r2SCAN run on intermetallic Ca₃Ga₃Al (space group C2/m) finished: density = 3.49 g/cm³, energy above the lowest-energy combination of other phases = 4 meV per atom, cohesive energy = 3.14 eV per atom, DOS at E_F = 0.50 per eV per atom
r2SCAN run on LiSrSb (lithium strontium antimonide) (space group Pnma) finished: magnetic moment per atom = 0.00 Bohr magnetons per atom
r2SCAN run on thiospinel NiCo₂S₄ finished: theoretical energy gap = 0.00 eV [measured: band gap = 0 eV (spinel, metallic, no gap)]
a fit to the RPA's screening (on r²SCAN's bands) run on LaAgOS (space group P4/nmm) finished: screening wavenumber = 1.36 Å⁻¹
HSE06 run on Ga₂Si₂O₇ (space group P-1) finished: theoretical minimum direct energy gap = 6.00 eV, theoretical SOC-corrected band gap = 5.75 eV
r2SCAN run on Ga₂₄OsB₇N₃₂ (space group P1) (remark: the magnetic order is undecided) finished: magnetic moment per atom = 0.02 Bohr magnetons per atom
the study of doping limits (r²SCAN+rVV10, against HSE06's band edges) run on stannite Cu₂ZnSiTe₄ finished: n-type Fermi-level pinning position below the conduction band edge = 0.696 eV, p-type doping limit above the VBM = -0.13 eV
r²SCAN+rVV10 run on SO3 (space group P21/c), (10-1) surface finished: surface formation energy = 0.14 J/m2
the study of doping limits (r²SCAN, against HSE06's band edges) run on Ba₄Ta₂O₉ (barium tantalum oxide) (space group P321) finished: p-type doping limit above the VBM = 1.25 eV
r2SCAN run on intermetallic BaCu₇Ga₆ (space group Ibam) finished: mean formation energy of a set of vacancies = 0.66 eV
r2SCAN run on BiScO4 (space group P2/c) finished: shear elastic modulus = 69 GPa, E-modulus = 180 GPa
r²SCANh run on CaMg8Hg3Zn4S16 (space group I-4m2) finished: magnetic moment per atom = 0.00 Bohr magnetons per atom
r2SCAN run on NbNi₄₇Ge₁₆ (niobium nickel germanide) (space group I4/mmm) finished: heat of formation = -0.23 eV per atom
r2SCAN run on Ba₂Nb₁₅O₃₂ (barium niobium oxide) (space group R-3) finished: density = 5.78 g/cm³, energy above the lowest-energy combination of other phases = -11 meV per atom, cohesive energy = 6.80 eV per atom, DOS at E_F = 0.20 per eV per atom
r²SCAN+rVV10 run on Sc₅Se₈ (scandium selenide) (space group C2/m) finished: heat of formation = -1.82 eV per atom
r²SCAN+U run on SrV₂O₅ (strontium vanadium oxide) (space group Pmmn), (111) slab finished: surface formation energy = 0.85 J/m2